Calculated properties

crystal & symmetry & method & remark & bulk over shear modulus & longitudinal sound speed [km/s] & transverse sound speed [km/s] & mean sound speed [km/s] & Debye temperature [K] & minimum lattice thermal conductivity [W/(m K)] \\
\hline
La$_2$O$_2$Te & P6$_3$/mmc, no. 194 & r²SCAN & - & 1.91 & 4.79 & 2.66 & 2.96 & 311 & 0.70 \\
V$_5$Ru$_4$Pt & P4/mmm, no. 123 & r²SCAN & metallic, and in good metals electrons carry most of the heat & 2.46 & 5.80 & 2.98 & 3.34 & 414 & 1.1 \\
ZnGa$_2$Te$_2$S$_2$ & P1, no. 1 & r2SCAN+rVV10 & - & 1.69 & 4.02 & 2.31 & 2.57 & 260 & 0.56 \\
Ti$_3$Cu$_4$Al$_2$ & P$\bar{3}$m1, no. 164 & r²SCAN & metallic, and in good metals electrons carry most of the heat & 2.16 & 6.14 & 3.28 & 3.67 & 454 & 1.2 \\